NaCaLuH6 (space group P-6) by r2SCAN+SOC -> heat of formation -0.62 eV/atom
CrB-type YGe, -3.6% uniaxial deformation along [100] by MS-B86bl (remark: doubtful) -> strain energy Es 10.77 meV per atom